Simulation summary

Calculations on the Mg interstitial in CuAu-ordered Ga0.5Al0.5As (space group P-4m2, tetragonal) (ordered alloy) with DD-RSH-CAM yield a distance from the Mg atom to its nearest neighbour, As (charge +2) of 2.52 Å.